Calculations on the Te–B complex (TeSi–BSi) in diamond cubic silicon (No. 227) (net spin 0 μB at charge +1 and 1 μB at charge 0) with HSE06 + one-dimensional multiphonon theory (remark: depends on the cell's size; other routes probably dominate; such values missed their lab check badly, and real capture can be far faster) yield a direct NMP electron capture cross section, 300 K, charge state +1 of 2.2e-14 cm², a direct NMP electron capture cross section, 150 K, charge state +1 of 3.4e-14 cm², a direct NMP electron capture cross section, 450 K, charge state +1 of 1.9e-14 cm², a C_n (300 K, direct multiphonon capture, defect charge q = +1 before capture) of 4.6e-07 cm³/s and a thermal activation energy of σ_n near 300 K, electron capture at q = +1 of -0.01 eV.
With HSE06 on r2SCAN geometries, we obtain for an O atom (bonded to 1 Ga and 2 Zn at 1.80 to 1.95 Å) in amorphous Ga-Zn oxide (Ga:Zn = 5:1) (defect-free, quenched sample 5) (remark: such values missed their lab check; a learned potential made the glass) an electric quadrupole coupling constant C_Q of the O-17 nucleus of 5.51 MHz.
With r2SCAN, we obtain for W diffusion along the coincidence interface of Rh(111) with Si-terminated 3C-SiC(111) (matched at 4:3 surface cells, rotated by 30°, SiC strained by 0.7% and 0.7%) (remark: this method missed its lab check; an idealized interface) an E_a along [-101], with any defect formation energy included of 3.68 eV, an E_a along [1-21], with any defect formation energy included of 3.68 eV, an activation energy difference relative to bulk diffusion, along the easiest direction of -0.49 eV and an activation energy in the easiest direction minus the bulk value, plus the segregation energy of -0.56 eV.
With RPBE ΔSCF on r2SCAN+rVV10 geometries, we obtain for a B atom (bonded to 3 C, and to 3 Ru of the surface) of intact adsorbed BMe3 on bare Ru(0001) surface (coverage 0.99 per nm²) (remark: its lab check passed, but had no case like this) a B 1s BE (vs. E_F, one-point calibration to experiment) of 189.01 eV.